MgHg₂S₃ (Cc, no. 9) by GGA-PBEsol => onset of strong absorption (10 per μm) 2.157 eV, reflectance at 589 nm 25.84 %, refractive index at 589 nm 2.995, extinction coefficient at 589 nm 0.438, refractive index at 193 nm 2.316, extinction coefficient at 193 nm 1.455
LuMn₂Sn₂ (I4/mmm, no. 139), -4.5% biaxial strain parallel to (100) by HSE (remark: not the ground state) => volume 22.0 Å³ per atom
Ga₄N₃P (R3m, no. 160), at a pressure of 4 GPa by GGA-PBEsol => density of states within about 0.2 eV of the Fermi level 0.078 states/eV per atom
AlB₃N₂P₂, two-dimensional structure by r²SCAN => calculated smallest direct gap 2.659 eV
KZnP (P6̄m2, no. 187) by BEEF-vdW => energy of formation -0.48 eV per atom
In3NP2 (P3m1), -1.6% biaxial strain in the (0001) plane by r²SCAN => lattice constant a 3.901 Å, lattice constant c 9.868 Å, density 5.367 g/cm³, mean distance to the nearest neighbour 2.348 Å, shortest distance from In to its first shell of neighbours 2.172 Å, longest distance from In to its first shell of neighbours 2.543 Å
C15 TaCo₂ by SevenNet-l3i5 (machine-learned potential) => shear modulus (Hill average) 78.79 GPa, Young's modulus (Hill average) 214.8 GPa, elastic constant C11 339.8 GPa, elastic constant C12 222.2 GPa, elastic constant C44 95.85 GPa, Poisson's ratio (Hill average) 0.363
TiPtSi (Pnma, no. 62) by PET-OMat-S (machine-learned potential) => shear modulus (Hill average) 84.69 GPa, Young's modulus (Hill average) 220.3 GPa, Poisson's ratio (Hill average) 0.301, longitudinal speed of sound in a polycrystal 5.446 km/s, transverse speed of sound in a polycrystal 2.906 km/s, elastic Debye temperature 392.3 K
Ag₄Au₅Zn (P2/m, no. 10) by r²SCAN => volume 17.1 Å³ per atom
dipotassium manganese tetrafluoride (K₂MnF₄) (Fmmm, no. 69) by HSE => largest spin moment on one atom 4.615 μB [experimental value: K2MnF4 (K2NiF4 type, I4/mmm): ordered moment 4.54 μB (single crystal, for Mn, 4.2 K, neutron scattering)]
Ga₂Al₂B₃Sb₇ (R3m, no. 160) by MACE-MPA-0 (machine-learned potential) => energy of formation 0.21 eV per atom
La₄Zr₃TiBi₂Sb₂ (C2, no. 5) by r²SCAN => mean distance from the Ti site to its 8 nearest neighbours 3.095 Å
WZnAl₂ (Pmm2, no. 25) by MS-PBEl => energy of formation -0.03 eV per atom
Cr₃Ge (Fm3̄m, no. 225) by GGA-PBEsol (remark: doubtful) => density 7.963 g/cm³, mean distance to the nearest neighbour 2.492 Å, lattice constant a 5.756 Å, mean distance from the Cr site to its 8 nearest neighbours 2.492 Å [experimental value: Cr3Ge (cubic, Pm-3n): density 7.28 g/cm³]
Sr₂MgPd₄Sb₃ (P4̄m2, no. 115) by PET-MAD-S 1.6 (machine-learned potential) (remark: without LO-TO splitting) => top optical phonon 228 cm⁻¹
Hf4C2AsS (P-6m2), +1% uniaxial strain along [0001], other dimensions held by r²SCAN => density of states within about 0.2 eV of the Fermi level 0.321 states/eV per atom, energy relative to the unstrained cell 1.654 meV/atom, uniaxial stress, positive in tension 3.330 GPa
Ba₃CaSn₂O₉ (P3̄m1, no. 164), -3% biaxial strain parallel to (101̄0) by r²SCAN => density of states within about 0.4 eV of the Fermi level 0.799 states/eV per atom, energy relative to the unstrained cell 17.30 meV/atom, mean in-plane stress, positive in tension -5.965 GPa
SrCaFeN₂ (C2/m, no. 12) by HSE => lattice constant a 11.87 Å, lattice constant b 4.946 Å, lattice constant c 7.693 Å, density 3.880 g/cm³, mean distance to the nearest neighbour 2.129 Å, β of the conventional cell 126.7 °
Hf₃Ta₂C₃N₂ (I4/mmm, no. 139) by GGA-PBEsol => calculated band gap 0.00 eV
Nb₂Cr₃Mo (R3̄m, no. 166) by HSE => calculated band gap 0.00 eV
C₁₄H₈Se₂ (P2₁/c, no. 14), using the C₁₄H₈S₂ cell parameters by HSE06+D3(BJ) => mean electron mass 1.80 electron masses
La₃LuBiSb₃ (Amm2, no. 38), +1.5% biaxial strain parallel to (001) by HSE => density of states within about 0.2 eV of the Fermi level 0.070 states/eV per atom
Ba3MoO6 (C2/m), +6.75% shear strain between [100] and [010] by SCAN0 => calculated smallest direct gap 4.708 eV
Sn6CSe2 (C2/m) by PET-OMat-S (machine-learned potential) => shear modulus (Hill average) 13.43 GPa, Young's modulus (Hill average) 35.29 GPa, Poisson's ratio (Hill average) 0.314, longitudinal speed of sound in a polycrystal 2.788 km/s, transverse speed of sound in a polycrystal 1.452 km/s, elastic Debye temperature 164.2 K